According to PBEsol, MnFeB2 (Amm2) (+4.5% equibiaxial strain in (001), other strain components zero) has a softest optical mode frequency at q = 0 (negative if unstable) of 216.9 cm^-1. According to PET-OMAD-S (machine-learned potential), Rb3TaO8 (I-42m) has a softest optical mode frequency at q = 0 (negative if unstable) of 32.89 cm^-1. According to PBEsol, Mg2Zn2SnWO8 (C2/m) has a softest optical mode frequency at q = 0 (negative if unstable) of 100.7 cm^-1. According to PBEsol, Mg2Cd3Te5 (R3m) (-3% biaxial strain in the (10-10) plane, other dimensions held) has a softest optical mode frequency at q = 0 (negative if unstable) of 17.53 cm^-1. At the HSE06 level, Au3GeS4 (I-42m) shows a softest optical mode frequency at q = 0 (negative if unstable) of 10.48 cm^-1. At the PBEsol level, SrMgAg5 (I-4m2) shows a softest optical mode frequency at q = 0 (negative if unstable) of 66.69 cm^-1. According to r²SCAN, LaScTa2O8 (C2) (-1% (100) biaxial strain) has a softest optical mode frequency at q = 0 (negative if unstable) of 84.72 cm^-1, an average ε∞ of 4.669 and a long-wavelength index of refraction (isotropic average) of 2.161. At the HISS level, Cs2GeCl5Br (I4mm) (+1.6% strain along the [110] axis, no transverse cell relaxation) shows a softest optical mode frequency at q = 0 (negative if unstable) of 39.32 cm^-1. According to AM05, B1 aluminum nitride (-3.6% (001) biaxial strain) has a softest optical mode frequency at q = 0 (negative if unstable) of 317.5 cm^-1, an average ε∞ of 5.032, a long-wavelength index of refraction (isotropic average) of 2.243 and a signed birefringence (nε − nω) of 0.073. Experimentally, unstrained AlN (P63mc) has an electronic permittivity of 4.6 and a refractive index of 2.15 (infrared). At the PBEsol level, Zr2Cu3 (P4/nmm) shows a softest optical mode frequency at q = 0 (negative if unstable) of 59.58 cm^-1. At the HSE06 level, RuAsTe (P2_1/c) (shear strain of +1.8% between the [100] and [010] directions) shows a softest optical mode frequency at q = 0 (negative if unstable) of 103.6 cm^-1. At the HSE06+D3(BJ) level, 3R-TaS2 (R3m) (-3% uniaxial strain along [0001], other dimensions held) shows a softest optical mode frequency at q = 0 (negative if unstable) of 253.4 cm^-1.